Simulation summary

When Na4CuAuAs2 in No. 12 is calculated with DFT-r2SCAN, the quadrupole coupling size (Cu) is 40.2 MHz, the highest NQR line (Cu) is 20.9 MHz, the field gradient Vzz (As) is 8.52 ×10²¹ V/m², the field gradient's asymmetry (As) is 0.10, the quadrupole coupling size (As) is 64.1 MHz and the highest NQR line (As) is 32.1 MHz.

When RbTaCl6 in No. 15 is calculated with r²SCAN+rVV10, the quadrupole coupling size (Ta) is 53.7 MHz and the highest NQR line (Ta) is 10.6 MHz.

We ran DFT-r2SCAN on CuAu5Ge in No. 15 and found that its quadrupole coupling size (Ge) is 34.6 MHz and its highest NQR line (Ge) is 5.75 MHz.

We ran r²SCAN+rVV10 on C14H12BBrF4O2 in No. 2 and found that its quadrupole coupling size (Br) is 548 MHz and its highest NQR line (Br) is 286 MHz.

When Mn2Pd2Au in No. 12 is calculated with DFT-r2SCAN, the quadrupole coupling size (Pd) is 28.2 MHz and the highest NQR line (Pd) is 8.25 MHz.

We ran r²SCAN+U on CuMn2(PO4)2 in No. 2 and found that its quadrupole coupling size (Mn) is 27.6 MHz, its highest NQR line (Mn) is 7.97 MHz, its field gradient Vzz (P) is -1.87 ×10²¹ V/m² and its field gradient's asymmetry (P) is 0.48.

We ran DFT-r2SCAN on Ba2Sr2Ag3 in C2/m and found that its quadrupole coupling size (Sr) is 41.8 MHz and its highest NQR line (Sr) is 6.46 MHz.

We ran DFT-r2SCAN on Cu2MnSiS4 in No. 31 and found that its quadrupole coupling size (Mn) is 15.3 MHz, its highest NQR line (Mn) is 4.58 MHz, its field gradient Vzz (Si) is 0.199 ×10²¹ V/m² and its field gradient's asymmetry (Si) is 0.47.

When calcite-type ScBO3 in No. 167 is calculated with DFT-r2SCAN, the quadrupole coupling size (B) is 2.72 MHz, the highest NQR line (B) is 1.36 MHz, the field gradient Vzz (O) is -5.71 ×10²¹ V/m², the field gradient's asymmetry (O) is 0.89, the quadrupole coupling size (O) is 3.53 MHz and the highest NQR line (O) is 0.953 MHz.

When NaV3Cl8 in No. 166 is calculated with r²SCAN+U+rVV10, the quadrupole coupling size (V) is 1.93 MHz and the highest NQR line (V) is 0.405 MHz.

We ran DFT-r2SCAN on KCoAu3(CN)6 in No. 149 and found that its quadrupole coupling size (N) is 3.12 MHz and its highest NQR line (N) is 2.37 MHz.

When Zr2CoPTe in No. 194 is calculated with DFT-r2SCAN, the quadrupole coupling size (Co) is 7.12 MHz, the highest NQR line (Co) is 1.53 MHz, the field gradient Vzz (P) is 1.33 ×10²¹ V/m², the field gradient's asymmetry (P) is 0.00, the field gradient Vzz (Te) is 8.36 ×10²¹ V/m² and the field gradient's asymmetry (Te) is 0.00.